Calculated properties

Within vdW-DF-C09, the (100) face of orthorhombic Ir₅V (Cmmm, no. 65) (5.7 Å film) is found to have an electron work function of 5.04 eV. Within HSE06, the (010) face of monoclinic MoAs₂ (C2/m, no. 12) (9.8 Å film) is found to have an electron work function of 4.64 eV. The (101) face of tetragonal Ga₄PdSc₅ (P4/mmm, no. 123) (13.0 Å film) was studied in r2SCAN, where its electron work function equals 3.65 eV. Within rMS-RPBEl, a (100) slab of Rh₅Nb (about 8 Å thick, with Hf for the outermost Nb) is found to have an electron work function of 4.44 eV. Within HSE06, the (100) face of tetragonal NbZrN (P4/nmm, no. 129) (9.9 Å film) is found to have an electron work function of 3.10 eV. The (001) surface of LaCoC (P21/c) (11.1 Å film) was studied in OFR2, where its electron work function equals 2.69 eV. Within r2SCAN, a (110) slab of Co₂TiSi (about 8 Å thick, with Rh for the outermost Co) (remark: doubtful) is found to have an electron work function of 4.35 eV. The (101̄0) face of hexagonal RuB (P6₃/mmc, no. 194) (12.3 Å film) was studied in PBEsol, where its electron work function equals 5.22 eV. The (110) face of tetragonal Zn₅Sc₄Ca (P4/mmm, no. 123) (7.1 Å film) was studied in HSE06, where its electron work function equals 3.78 eV. The (110) face of orthorhombic PtGe₂ (Pnnm, no. 58) (8.5 Å film) was studied in r2SCAN, where its electron work function equals 4.35 eV. A (110) slab of Cr₂W₆V₃ (about 8 Å thick (on the ordered crystal's own axes)) was studied in HISS, where its electron work function equals 4.84 eV. Within r2SCAN+SOC, the (110) face of tetragonal Al₄Y₅La (P4/mmm, no. 123) (10.0 Å film) is found to have an electron work function of 3.26 eV. The (11-20) surface of BaSrPtZn (R3m) (4.4 Å film) was studied in r2SCAN+SOC, where its electron work function equals 2.51 eV. A (101) slab of In₂Co (about 8 Å thick, with Fe for the outermost Co) was studied in vdW-DF2, where its electron work function equals 4.19 eV. A (101̄0) slab of CuPt₂SrSi₂ (about 11 Å thick (on the ordered crystal's own axes), with Ni for the outermost Pt) was studied in r2SCAN, where its electron work function equals 4.38 eV. Within HISS, a (110) slab of PdMoV₂ (about 11 Å thick, with Pt for the outermost Pd) is found to have an electron work function of 4.47 eV.